Simulation summary

We ran r²SCAN on Ir substituting for W (IrW) in ditungsten carbide (P-31m) (rich limits set by the pure elements or spontaneous vacancies, ignoring other compounds) (remark: not checked against measurements) and found that its heat of solution of bulk iridium at the W-rich limit is 1.12 eV and its heat of solution of bulk iridium at the C-rich limit is 1.07 eV.
We ran r2SCAN+rVV10 on one He atom in amorphous-phase Y2Si2O7 (at one cell's lowest site, centred 2.56 Å from the nearest atom of the undisturbed glass, closest contact He to O 2.60 Å) (remark: not checked against measurements; a learned potential made the glass) and found that its ΔE_sol (free gas → dissolved state, negative if exothermic) is 0.04 eV and its zero-point energy (ZPE) contribution to the energy of solution is 0.04 eV.
When Au substituting for Hf (AuHf) in hafnium carbide (Fm-3m) is calculated with r²SCAN (remark: not checked against measurements), the Au impurity formation energy, referenced to bulk Au and bulk Hf is 7.41 eV.
When Ca on Mo's site in MoP (P-6m2) (rich limits set by the pure elements or spontaneous vacancies, ignoring other compounds) is calculated with RPBE on r2SCAN geometries (remark: not checked against measurements), the heat of solution of bulk calcium at the Mo-rich limit is 1.69 eV and the heat of solution of bulk calcium at the P-rich limit is 0.43 eV.
We ran PBEsol on r2SCAN geometries on Na substituting for Ta (NaTa) in tantalum hemicarbide (P-3m1) (rich limits set by the pure elements or spontaneous vacancies, ignoring other compounds) (remark: not checked against measurements) and found that its heat of solution of bulk sodium at the Ta-rich limit is 4.84 eV and its heat of solution of bulk sodium at the C-rich limit is 3.84 eV.
When B bound to the Au vacancy in purple plague (Fm-3m) (B next to 8 Al, including the vacancy's formation, B taken from B2H6 with release of H2, removed Au referred to the pure element) is calculated with PBEsol on rescaled r2SCAN geometries (remark: not checked against measurements), the dissolution energy neglecting zero-point vibrations is 2.16 eV and the solution energy including r2SCAN zero-point energy is 1.79 eV.
We ran RPBE on rescaled r2SCAN geometries on P bound to the Si vacancy in zirconium disilicide (Cmcm) (the lowest of the inequivalent Si sites, P next to 2 Si and 6 Zr, including the vacancy's formation, P taken from PH3 with release of H2, removed Si referred to the pure element) (remark: not checked against measurements) and found that its dissolution energy neglecting zero-point vibrations is 0.17 eV and its solution energy including r2SCAN zero-point energy is -0.01 eV.
When interstitially incorporated Fe in amorphous Al2O3 (charge 0, mean over cells' lowest sites) is calculated with DD-PBE0 on r2SCAN geometries (remark: not checked against measurements; a learned potential made the glass; an electronic state is unsure; this method may prefer other sites), the E_sol vs. isolated Fe atom is 0.08 eV.
When Mn on C's site in Ti3SiC2 (P63/mmc) is calculated with PBEsol on r2SCAN geometries (remark: not checked against measurements), the defect formation energy of dissolved Mn, carbon chemical potential from diamond, Mn from its bulk is 5.10 eV.
We ran optB86b-vdW on r2SCAN geometries on Ga on Ni's site in Ni3Si (Pm-3m) (remark: not checked against measurements) and found that its Ga impurity formation energy, referenced to bulk Ga and bulk Ni is 0.19 eV.
When F bound to the Hf vacancy in hafnium diboride (P6/mmm) (F next to 6 B and 2 Hf, including the vacancy's formation, F taken from HF with release of H2, removed Hf referred to the pure element) is calculated with r2SCAN+rVV10 on rescaled r2SCAN geometries (remark: not checked against measurements), the dissolution energy neglecting zero-point vibrations is 7.62 eV and the solution energy including r2SCAN zero-point energy is 7.56 eV.
We ran RPBE on r2SCAN geometries on Nb substituting for Al (NbAl) in Ti2AlN (P63/mmc) (remark: not checked against measurements) and found that its Nb impurity formation energy, referenced to bulk Nb and bulk Al is 1.20 eV.
When a bismuth dopant on an iridium site in iridium oxide (IrO2) (P42/mnm) (rich limits from the elemental reference phases or the onset of spontaneous vacancy formation, neglecting secondary compound phases) is calculated with r²SCAN (remark: not checked against measurements), the heat of solution of bulk bismuth at the Ir-rich limit is 0.95 eV and the heat of solution of bulk bismuth at the O-rich limit is -1.91 eV.
When Bi substituting for Si (BiSi) in nickel monosilicide (Pnma) is calculated with r²SCAN (remark: not checked against measurements), the Bi impurity formation energy, referenced to bulk Bi and bulk Si is 2.99 eV.
We ran PBEsol on rescaled r2SCAN geometries on B bound to the N vacancy in molybdenum mononitride (Pnma) (B next to 6 Mo, including the vacancy's formation, B taken from B2H6 with release of H2, removed N referred to the pure element) (remark: not checked against measurements; the defect's cell may have distorted, which slightly raises its energy) and found that its dissolution energy neglecting zero-point vibrations is 1.46 eV and its solution energy including r2SCAN zero-point energy is 1.15 eV.
We ran HSE06 on r2SCAN geometries on an extra Rh atom in amorphous MgSiO3 (charge -1, Fermi level at mid-gap, mean over cells' lowest sites) (remark: not checked against measurements; a learned potential made the glass) and found that its E_sol vs. isolated Rh atom is -0.62 eV.
When interstitial C in RuTi (Pm-3m) (most stable site, C next to 2 Ru and 4 Ti, C taken from CH4 with release of H2) is calculated with PBEsol on rescaled r2SCAN geometries (remark: not checked against measurements), the dissolution energy neglecting zero-point vibrations is 2.75 eV and the solution energy including r2SCAN zero-point energy is 2.22 eV.
When one Ag interstitial in porous carbon-doped oxide (SiCOH) with a methyl-to-Si ratio of 2/3 (charge +1, Fermi level at mid-gap, mean over cells' lowest sites) is calculated with r2SCAN+rVV10 on r2SCAN geometries (remark: not checked against measurements; the glass is a bond-switching model), the formation energy in the Ag-rich limit (bulk Ag reference) is 2.11 eV and the E_sol vs. isolated Ag atom is -1.06 eV.
When Y substituting for Al (YAl) in Ta2AlC (P63/mmc) is calculated with r²SCAN (remark: not checked against measurements), the Y impurity formation energy, referenced to bulk Y and bulk Al is 1.95 eV.
When an added gallium atom in densified amorphous SiO2 (charge +3, Fermi level at mid-gap, mean over cells' lowest sites) is calculated with PBEsol on r2SCAN geometries (remark: not checked against measurements; the glass is a bond-switching model), the formation energy in the Ga-rich limit (bulk Ga reference) is 5.38 eV and the E_sol vs. isolated Ga atom is 2.32 eV.
When interstitially incorporated Sn in amorphous La2O3 (charge +3, Fermi level at mid-gap, mean over cells' lowest sites) is calculated with r2SCAN+rVV10 on r2SCAN geometries (remark: not checked against measurements; a learned potential made the glass; an electronic state is unsure; the glass settled further in some cells), the formation energy in the Sn-rich limit (bulk Sn reference) is 0.25 eV and the E_sol vs. isolated Sn atom is -3.14 eV.
When Bi substituting for W (BiW) in tungsten disilicide (I4/mmm) (rich limits set by the pure elements or spontaneous vacancies, ignoring other compounds) is calculated with PBEsol on r2SCAN geometries (remark: not checked against measurements; may not be converged with the cell's size), the heat of solution of bulk bismuth at the W-rich limit is 7.64 eV and the heat of solution of bulk bismuth at the Si-rich limit is 6.30 eV.
When an interstitial Na atom (Na_i) in Ta4N5 (I4/m) is calculated with r²SCAN (remark: not checked against measurements), the Na defect formation energy (reference: elemental bulk Na) is 0.44 eV.
We ran r²SCAN on S bound to the Ti vacancy in dititanium nitride (P42/mnm) (S next to 5 Ti and 4 N, including the vacancy's formation, S taken from S2 gas, removed Ti referred to the pure element) (remark: not checked against measurements) and found that its dissolution energy neglecting zero-point vibrations is 1.70 eV and its zero-point-corrected energy of solution ΔE_sol is 1.74 eV.